DFT results

## Ag-Au compound AgAu6 (R-3)
r2SCAN results
shortest Au–Au distance: 2.81 angstrom
shortest Ag–Ag distance: 2.82 angstrom

## KSbH2Br8 (P-1)
r²SCAN+rVV10 results
shortest H–Br distance: 1.45 angstrom
shortest Sb–Br distance: 2.57 angstrom
shortest K–Br distance: 3.26 angstrom

## La-Rh-Sn compound La3Rh4Sn4 (I-43m)
r2SCAN results
reflectance at a wavelength of 450 nm: 50 %
reflectance at a wavelength of 550 nm: 53 %
reflectance at a wavelength of 633 nm: 51 %
reflectance at a wavelength of 650 nm: 51 %

## strontium mercury zinc fluoride SrHgZnF6 (P-31c)
r2SCAN results
enthalpy of formation: -2.76 eV atom⁻¹